First-principles data

Bi2Hg5Si4F36 (space group P-3m1) by HSE06+D3 => theoretical min. direct gap 3.73 eV, density 5.57 g/cm³, E$_{compound}$ − E$_{competing}$ phases 87 meV/atom
Si: silicon with 1 Ga added and 3 Si removed, structure 4a98e5 by our DFT code (PBEsol) => E − E$_{start}$ -0.47 eV
orthorhombic thorium ditelluride(101) (space group #62) by r2SCAN+rVV10 (remark: perhaps lowered by a distortion) => surface energy per unit area 0.64 J/m^2
tetragonal SrIr$_{2}$Al$_{4}$ (space group #140) by r²SCAN => volume 17.5 Å3/atom
tetragonal Pt$_{2}$CuGa (space group #123) by r²SCAN => formation energy per atom -0.46 eV/atom
orthorhombic KYZnTe$_{3}$ (space group #63) by r2SCAN+rVV10 => theoretical energy band gap 1.69 eV
orthorhombic Ra$_{2}$Rh$_{5}$B$_{4}$(010) (space group #69) by r²SCAN => vacuum work function 2.04 eV
CH3|Si6|CN at −3% strain with 11×10¹² electrons per cm² by our DFT code (LDA, charged gate) => Stark shift of E$_{g}$ -69 meV, gate bias voltage 2.28 V, t$_{CET}$ 1.72 nm
tetragonal YSc$_{4}$CO$_{4}$(110) (space group #87) by r²SCAN => vacuum work function 2.55 eV
tetragonal BaRhGe$_{3}$(100) (space group #107) by GGA-PBE => vacuum work function 3.53 eV
AlAsO4 (space group Pnma) by GGA-PBEsol => density 4.33 g/cm³ [measured: AlAsO4 (trigonal, P3121): density = 3.359 g/cm³]
tetragonal Tl$_{2}$Zn$_{3}$S$_{4}$ (space group #115) by r2SCAN+rVV10 => density 6.13 g/cm³, E$_{compound}$ − E$_{competing}$ phases 43 meV/atom, cohesive energy (E$_{coh}$) 3.20 eV/atom
O center in Al$_{40}$Ga$_{5}$In$_{2}$B$_{1}$N$_{48}$ by VASP (PBEsol, Makov-Payne) => depth of the (+/−) level -0.325 eV, photoionization energy 1.17 eV
tetragonal ScSn$_{2}$ (space group #141) by r²SCAN => formation energy per atom -0.43 eV/atom
crystal of MoS$_{2}$ grown at anion share 0.9 and a temperature of 1100 °C, with niobium doping of 10^20.67 per cm³ by our DFT code (r2SCAN) => log₁₀(p/cm⁻³) 20.67, supersaturation Δμ -0.174 eV
tetragonal NdCuAl$_{3}$ (space group #107) by r²SCAN (remark: 4f moments left out) => magnetization M 0.00 μB/atom
Zr2RePd (space group Fm-3m), compare: structure by PBEsol against the same structure => ΔE (PBEsol) with respect to the trial's reported lower-lying structure 46 meV/atom
Tl15Sm15In2Se32 (space group R-3m), no spin by r2SCAN+rVV10 => formation energy per atom -1.52 eV/atom
Sb in a dilute Cu–Sb alloy at 330 °C and −1.5 GPa by GGA-PBEsol (remark: positive pressure is hydrostatic tension) => binding energy of the solute–vacancy pair 0.483 eV, barrier for the solute jump into a neighboring vacancy 0.459 eV
tetragonal KPt$_{2}$B$_{2}$H(001) (space group #123) by r²SCAN => vacuum work function 0.72 eV
monoclinic ZrTeO$_{4}$(100) (space group #14) by r2SCAN+rVV10 => surface energy per unit area 0.23 J/m^2
BaOsO5 (space group Cm) by r2SCAN+rVV10 => density 6.21 g/cm³, E$_{compound}$ − E$_{competing}$ phases 59 meV/atom, cohesive energy (E$_{coh}$) 5.29 eV/atom
DyRhSi (space group Pnma), (101) surface by r²SCAN => surface energy per unit area 1.27 J/m^2
MoSe2: monolayer MoSe2 with 3 H added and 2 Se removed, structure 9f8c53 by our DFT code (PBEsol) => E − E$_{start}$ -2.60 eV